optB88-vdW predicts that Bi2FeAlO6 in P4/mmm, No. 123 (at a pressure of 6 GPa) has a net magnetization of 0.15 μ_B/atom.
DFT (PBE) gives Mn5Pt2Pd3 in P2/m, No. 10 a net magnetization of 2.22 μ_B/atom.
As measured, unstrained Co (fcc, Fm-3m) has a saturation moment per atom of 1.75 μB. DFT (PBE) gives face-centered cubic Co (+0.5% biaxial strain parallel to (110)) a net magnetization of 1.63 μ_B/atom.
DFT-LDA gives a 2D form of CoC2N2S2 (+2% in-plane biaxial strain) a net magnetization of 0.14 μ_B/atom.
DFT (PBEsol) gives Sr2FeTaO6 in P4/mmm (+0.5% uniaxial strain along [100]) a net magnetization of 0.36 μ_B/atom.
DFT (PBE) predicts that Mn5FeSn2 in Amm2, No. 38 (+2.4% biaxial strain parallel to (010)) has a net magnetization of 1.37 μ_B/atom.
DFT (PBE) predicts that Fe4O3F5 in Amm2, No. 38 has a net magnetization of 0.04 μ_B/atom.
r2SCAN meta-GGA predicts that Ca3NiIrO6 in R-3c has a net magnetization of 0.09 μ_B/atom.